Simulation summary

We ran HSE06 on r2SCAN geometries on a Ga atom (bonded to 5 O; to 4 O without the defect; 3.71 Å from the defect) at an O vacancy holding one H (charge +1; as H on metal; the missing O was bonded to 2 Ga and 1 Zn; nearest metals Zn at 2.0 Å, Ga at 2.5 Å, Ga at 3.3 Å, In at 3.6 Å and In at 3.7 Å) in amorphous InGaZnO<sub>4</sub> with a low mass density of 4.75 g cm⁻³ (remark: such values missed their lab check; a learned potential made the glass; includes a lasting rearrangement of the glass; the sign means little, as η is near 1) and found that its quadrupole coupling C_Q of ⁷¹Ga is -21.6 MHz.

When a Ga atom (bonded to 5 O; to 6 O without the defect; 2.13 Å from the defect) at an O vacancy holding one H (charge +1; as H on metal; the missing O was bonded to 4 Ga; nearest metals Ga at 1.8 Å, Ga at 2.1 Å, Ga at 2.2 Å, Ga at 2.3 Å and Ga at 3.4 Å) in Ga<sub>2</sub>O<sub>3</sub> in the amorphous phase is calculated with HSE06 on r2SCAN geometries (remark: such values missed their lab check; a learned potential made the glass), the quadrupole coupling C_Q of ⁷¹Ga is -20.4 MHz.

When a Ga atom (bonded to 4 O; to 5 O without the defect; 2.94 Å from the defect) at interstitial H (charge +1; as a hydroxyl; nearest metals Zn at 2.4 Å, In at 2.6 Å, In at 2.6 Å, Ga at 2.9 Å and Ga at 3.0 Å) in amorphous oxide with a metal composition of In:Ga:Zn = 1:2:1 is calculated with LAK on r2SCAN geometries (remark: such values missed their lab check; a learned potential made the glass), the quadrupole coupling C_Q of ⁷¹Ga is 6.0 MHz.